DFT results

Crystal, Space group, Case, Functional, Remark, Result
an O vacancy near the interface of SiO2 on 4H-SiC(1-100), -, "3.1 Å into the amorphous SiO2 from interface 1, at a site bonded to 2 Si, Fermi level at the VBM of 4H-SiC, against O2 molecules", r²SCAN, one site in one model; not checked against measurements, E^f (q = 0) 5.85 eV
wurtzite Al₀.₆₇Sc₀.₃₃N(0001) film sandwiched between Ti-terminated TiN(111) electrodes under short-circuit conditions, -, "8 cation planes thick, ordered alloy with zigzag chains of the rarer cation, rock-salt TiN strained to fit the film, abrupt single-domain model, with W in place of the metal of the electrode's first plane at its top interface, polarized toward the top interface, at the interface that the polarization points away from", r²SCAN+rVV10, not checked against measurements; the electrode is strained by up to 5.6%; an electrode reconstructed, areal number density of film N to electrode Ti contacts 25.3 per nm²; closest N(film)···Ti(electrode) contact 2.23 Å; average N(film)–Ti(electrode) bond length 2.29 Å; areal number density of film Al to electrode Ti contacts 14.5 per nm²; closest Al(film)···Ti(electrode) contact 2.61 Å; average Al(film)–Ti(electrode) bond length 2.86 Å
Ga vacancy near the interface between Al₂SiO₅ and GaN(0001), -, "depth 6.1 Å in GaN, interface 1 = Ga-polar (0001) GaN meeting Al₂SiO₅, 4 N nearest neighbours", TASK, one site in one model; one charge is only metastable; the defect moves or rebonds away from this site; not converged with the cell's size; the same calculation in HSE06 missed its lab check, energy of the +4/+3 transition level relative to the valence-band edge of GaN -0.47 eV
amorphous Ga-Zn oxide (Ga:Zn = 5:1), -, "O atom (bonded to 2 Ga and 1 Zn; 3.11 Å from the defect) at interstitial H (charge +1; as a hydroxyl; nearest metals Ga at 2.4 Å, Zn at 2.6 Å, Ga at 2.6 Å, Zn at 3.1 Å and Ga at 3.1 Å)", r²SCAN, such values missed their lab check; a learned potential made the glass; includes a lasting rearrangement of the glass, electric quadrupole coupling constant C_Q of the O-17 nucleus 6.02 MHz; asymmetry parameter η of the electric field gradient tensor 0.57
monoclinic Ga₂O₃, -, "Mg-Mg pair (Mg_Ga–Mg_Ga), charge +1, spin 3/2, on the Ga site with 6 O at a mean 2.00 Å and the Ga site with 6 O at a mean 2.00 Å, about C1 symmetry, nucleus: Mg with 6 O at 1.97 to 2.15 Å, part of the defect, 2.15 Å from the atom with the most spin", PBEsol on HSE06 geometries, the isotropic part lacks core polarization, ²⁵Mg isotropic hyperfine coupling constant 1.12 MHz; anisotropic ²⁵Mg hyperfine coupling constant b (A∥ = a + 2b) 0.02 MHz
"amorphous multicomponent oxide with In, Ga and Zn cations in a mole ratio of 3:2:1", -, "O atom (bonded to 3 In and 1 Ga; 3.94 Å from the defect) at interstitial H (charge -1; as a hydroxyl; nearest metals Ga at 2.4 Å, In at 2.8 Å, Zn at 2.9 Å, Zn at 3.0 Å and Ga at 3.6 Å)", r²SCAN, "not checked against measurements; a learned potential made the glass; it may ionize in a larger cell; metals trap two of the electrons, and in HSE06 such forms are almost never as stable as charge +1; includes a lasting rearrangement of the glass; without the cell's charged background, about 0.2 eV higher per unit of positive charge; with the core hole its sign may differ", O 1s XPS binding energy shift (initial-state approximation) referenced to the mean of all O sites in the defect-free film 0.17 eV; defect-induced initial-state shift in the O 1s binding energy of the same atom -0.37 eV
alpha-Al2O3, R-3c, "interstitial W, charge +2, spin 1, about S6 symmetry", r²SCAN on HSE06 geometries, -, spin population summed over all Al atoms 0.05 electrons; spin population summed over all O atoms 0.52 electrons; spin population summed over all W atoms 1.43 electrons
pristine (111) facet of Au, -, "ordered monolayer of the carboxylic acid C7H5F9O2 (R-COOH → RCOO* + ½ H2, R = 1H,1H,2H,2H-perfluorohexyl)", BEEF-vdW on rev-vdW-DF2 geometries, this kind of calculation missed its lab check; without the herringbone reconstruction, "surface coverage that minimizes the energy per molecule (out of 2.29, 2.75 and 3.43) 3.43 molecules/nm²"
3C-CSi, F4̄3m, "Mg at the Si position (Mg_Si), total magnetic moment 1 μB for q = -1 and 0 μB for q = -2", HISS, -, mass-weighted structural difference ΔQ = (Σ mi ΔR_i²)^½ between charge states -1 and -2 0.88 amu^½ Å; largest atomic displacement between the -1 and -2 charge states 0.09 Å
amorphous GaZnO_x (Ga/Zn = 1/2), -, "Zn atom (neighbours O at 1.89, 1.95 and 2.09 Å; H at 1.61 Å; nearest metal Zn at 2.89 Å; 1.61 Å from the defect) at interstitial H (charge -1; as H on metal; nearest metals Zn at 1.6 Å, Zn at 1.6 Å, Ga at 3.0 Å, Zn at 3.5 Å and Zn at 3.6 Å)", HSE06 on r²SCAN geometries, such values missed their lab check; a learned potential made the glass; usually not the lowest form at this charge; includes a lasting rearrangement of the glass, ⁶⁷Zn NQCC (C_Q) 24.0 MHz; asymmetry parameter η of the electric field gradient tensor 0.52
Al vacancy near the interface of pseudomorphic Al₀.₅Ga₀.₅N on GaN(0001), -, "6.0 Å into the Al₀.₅Ga₀.₅N from interface 2, the N-face (0001̄) of GaN against Al₀.₅Ga₀.₅N, site bonded to 4 N", TASK, one site in one model; one charge is only metastable; the defect moves or rebonds away from this site; a broken-symmetry spin state; the same calculation in HSE06 missed its lab check, energy of the +2/+1 transition level relative to the valence-band edge of GaN -0.37 eV
electron-induced fragmentation of PH₂(hmds) vapor into PH₂ + hmds⁺ (rearranged) + 2 e⁻, -, hmds: bis(trimethylsilyl)amido, r²SCAN-D4//ωB97X-D3(BJ), not checked against measurements, thermodynamic threshold (T = 0 K) 8.83 eV
β-Si₃N₄(0001) with NH₂ and NH coverages of 6.0 and 6.0 nm⁻², -, "band of the antisymmetric Si-N stretch of NH bonded to two Si (one mode per cell) at the reacting site after the step N-H* + MoF6 → N-MoF5* + HF, cell area 1.5 nm²", GGA-PBEsol, "such values missed their lab check in r2SCAN+rVV10; other bonds also changed, which the equation doesn't show; the product may have lower forms; less sure, as it couples to atoms that were held", harm. freq. 918 cm⁻¹
"O-deficient, Ho-doped monoclinic HfO₂ (P21/c), 18.8% of cation sites holding Ho and 4.69% of O sites empty for charge neutrality", -, "zero stress, one Hf₂₆Ho₆O₆₁ special quasirandom structure (SQS)", HSE06 on r²SCAN+rVV10 geometries, not checked against measurements; the polar phase is strongly distorted, ΔE relative to the polar Pca2_1 phase -26.5 meV per formula unit
B₆Nb₅, Cmmm, a < b setting, LAK, not checked against measurements, Sharvin conductance per unit area through the (111) plane 0.584 ×10¹⁵ S/m²; orientation-averaged ballistic conductance per unit area 0.594 ×10¹⁵ S/m²
baddeleyite-type HfO₂, -, "S-Nb pair (S_O–Nb_Hf), charge 0, spin 1/2, on the O site with 3 Hf at a mean 2.08 Å, about C1 symmetry, nucleus: Nb with 6 O at 2.09 to 2.23 Å and 1 S at 2.31 Å, part of the defect and with the most spin", HSE, not checked against measurements, ⁹³Nb NQCC 87.4 MHz; ηQ 0.87